Calculated properties

## clean silicon (111) surface with its 2×2 adatom–rest-atom reconstruction, surface Si atom (bonded to 3 Si, and to Si of the adsorbate; 1.1 Å below the adsorbate-free surface's top heavy atom) beside reacted SiCl4 (split into Cl3Si (on Si) and Cl (on Si)), surface coverage 0.65 nm⁻²
HSE06 ΔSCF on r2SCAN+rVV10 geometries results
remark: its lab check passed, but had no case like this; the real surface's full reconstruction is left out; other products may be lower
core-level Si 2p3/2 binding energy (from the vacuum level of the adsorbate-free surface, calibrated to one measured line): 104.35 eV
core-level Si 2p3/2 binding-energy shift (relative to the substrate's own line): 0.24 eV

## Ru2Al3 (I4/mmm, tetragonal), vacancy-mediated palladium diffusion, begun from Pd on an Al site and an Al vacancy, lowest pair configuration with Pd relocated to an Ru site
DFT (r2SCAN) results
Bader charge of Pd (in the lowest state): -1.56 e
magnetic moment of Pd (in the lowest state): 0.01 μB
relaxation volume (in the lowest state): -6.2 Å³
shortest Pd-Al distance (in the lowest state): 2.58 Å
shortest Pd-Ru distance (in the lowest state): 2.77 Å

## beta-gallium oxide (C2/m, monoclinic), magnesium–vacancy defect pair (Mg_Ga–Va_Ga), 4-fold O-coordinated Ga site (mean distance 1.84 Å) and 6-fold O-coordinated Ga site (mean distance 2.00 Å), total magnetic moment 2 μB for q = -2 and 1 μB for q = -3, metastable configuration for q = -3
DFT (r2SCAN) results
remark: the pair isn't bound at some charges; its two charges lie on unlike sites; this method missed its lab check
transition level above valence band (-2/-3): 1.75 eV
transition level below conduction band (-2/-3): 1.27 eV

## gallium impurity at the CSL Σ3 (112)[1-10] symmetric tilt boundary in face-centred cubic aluminum, 1 solute atom per 0.78 nm²
DFT (PBEsol) results
remark: the same calculation in r2SCAN missed its lab check
segregation energy from a substitutional site in bulk Al (negative if bound) (most stable site): -0.12 eV

## amorphous Nb2O5, reaction Nb-O + H2 → Nb-H + H-O of one molecule with one Nb-O bond, at one 2 Å bond picked as typical, with the attacked Nb bonded to 6 O, and the leaving O to 2 Nb at an angle of 163° to the bond
r2SCAN on r2SCAN+rVV10 geometries results
remark: barely checked against measurements; a learned potential made the glass; probably about 0.2 eV too low, to judge by coupled cluster on molecules; the search is unsure in glasses with a metal; reducing the cations instead may be far more favourable; the attacked bond doesn't fully break; a higher saddle may lie on the way
transition-state energy (relative to the free gas and the empty glass): 1.84 eV
activation barrier (from the molecule's lowest state beside the bond): 1.28 eV

## substitutional Zn on the Mo site in amorphous MoN, site average
PBEsol on r2SCAN geometries results
remark: not checked against measurements; a learned potential made the glass; other atoms move most in some hops; only 2 sites gave a value; sites were chosen for an easy hop of the host's atom
barrier to hop into a neighbouring Mo vacancy: 0.57 eV

## V_Ge near the SiO2/Si0.5Ge0.5(001) interface with Si0.5Ge0.5 coherently strained to Si, Si0.5Ge0.5 side of interface 1, d = 4.9 Å, NN = 2 Ge + 2 Si
HISS results
remark: one site in one model; the same calculation in HSE06 missed its lab check
transition level above valence band of Si0.5Ge0.5 (0/-1): 0.24 eV

## an extra W atom in amorphous Si2N2O, charge 0, mean over cells' lowest sites
PBEsol on r2SCAN geometries results
remark: not checked against measurements; a learned potential made the glass; the guest binds to a flaw of the glass in some cells
solution energy (against bulk W): 3.75 eV
solution energy (against a free W atom): -5.39 eV